DFT results

According to r²SCAN+rVV10, Al(C₄O₄)(OH)·3H₂O (P-1) has an elastic stiffness C11 of 29.0 GPa, an elastic stiffness C12 of 27.5 GPa, an elastic stiffness C13 of 35.1 GPa, an elastic stiffness C22 of 62.0 GPa, an elastic stiffness C23 of 32.6 GPa and an elastic stiffness C33 of 108 GPa.

At the DFT-r2SCAN level, scandium hafnium niobium carbide (ScHf₂NbC₄) (P2/m) shows an elastic stiffness C11 of 491 GPa, an elastic stiffness C12 of 116 GPa, an elastic stiffness C13 of 123 GPa, an elastic stiffness C22 of 484 GPa, an elastic stiffness C23 of 122 GPa and an elastic stiffness C33 of 475 GPa.